In4BP5 [I-4m2] was studied in PBEsol (remark: without LO-TO splitting), where its highest optical phonon frequency at Γ equals 563 cm⁻¹.

Within PBEsol, Au₂YGe₂ [I4/mmm] (at 9 GPa) (remark: without LO-TO splitting) is found to have a highest optical phonon frequency at Γ of 331 cm⁻¹.

RhPd₂Fe [I4̄m2] (at 4 GPa) was studied in SevenNet-l3i5 (machine-learned potential), where its V/N equals 14.3 Å3/atom.

MgCaRb₂As₂ [P4̄m2] was studied in r2SCAN, where its electron effective mass m* equals 0.19 m₀.

Ni2In-type CaH₂ [P6₃/mmc] (started as Cmcm) was studied in HSE12 (remark: doubtful: it includes the strain energy of another functional's geometry), where its total-energy difference E − E_Pnma equals 62.87 meV atom⁻¹.

H₂HgF₄ [C2/m] (at 3 GPa) was studied in HSE06+D3 (remark: doubtful: two programs disagree under rVV10; without LO-TO splitting), where its highest optical phonon frequency at Γ equals 2175 cm⁻¹.

RhInLi₂O₄ [P2/m] was studied in DD-r2SCANH, where its calculated lowest direct bandgap equals 3.874 eV.

Bi3SbS3Te3 [Pm] (-0.8% uniaxial strain along [010]) was studied in ωB97X, where its calculated band gap Eg equals 4.77 eV.